DFT results

* laurionite-type HPbOI, Sb substitutional on Pb, 25% Sb doping: PBEsol calculated ε(lowest unoccupied) − ε(highest occupied) 0.000 eV
* TiPdSi in Pnma: SCAN+rVV10 calculated ε(lowest unoccupied) − ε(highest occupied) 0.000 eV
* Ti₄AlN₃ MAX phase, Au substitutional on Al, 16.7% Au doping: r2SCAN calculated ε(lowest unoccupied) − ε(highest occupied) 0.000 eV
* tetragonal BaGe₂As₂ in P4₂mc, No. 105: PBEsol calculated ε(lowest unoccupied) − ε(highest occupied) 0.000 eV
* cubic Fr₂AgBiCl₆ in Fm-3m, No. 225, neutral Cl vacancy defect, 30-atom host supercell: HSE06 calculated ε(lowest unoccupied) − ε(highest occupied) 1.242 eV, total magnetic moment per cell 1 Bohr magnetons, maximum local spin moment 0.362 Bohr magnetons
* BaGa4O7 in C2/c, neutral Ga vacancy (site 2 of 2), 24-atom cell: LDA calculated ε(lowest unoccupied) − ε(highest occupied) 0.000 eV
* Ba3Sn5 in Cmcm: r2SCAN calculated ε(lowest unoccupied) − ε(highest occupied) 0.000 eV
* tetragonal Mg₆CdZnS₈ in P4/mmm, No. 123, As substitutional on S (next to 6 Mg), 1 out of 16: HSE06 calculated ε(lowest unoccupied) − ε(highest occupied) 0.000 eV
* KZn2BO3Br2 in R32, neutral B vacancy, 36-atom cell: DD-r2SCANH calculated ε(lowest unoccupied) − ε(highest occupied) 2.697 eV, total magnetic moment per cell 3 Bohr magnetons, maximum local spin moment 0.923 Bohr magnetons
* monoclinic Cd₄SSe₃ in Pm, No. 6, neutral S self-interstitial, 32-atom host supercell: LDA calculated ε(lowest unoccupied) − ε(highest occupied) 0.000 eV
* trigonal La₃FeAl₂O₉ in P-3m1, No. 164, neutral La vacancy defect (site 1 of 2), 45-atom host supercell: HSE06 calculated ε(lowest unoccupied) − ε(highest occupied) 2.570 eV, total magnetic moment per cell 6 Bohr magnetons, maximum local spin moment 1.882 Bohr magnetons
* rhombohedral Sb2Te3 in R-3m: PBEsol calculated ε(lowest unoccupied) − ε(highest occupied) 0.078 eV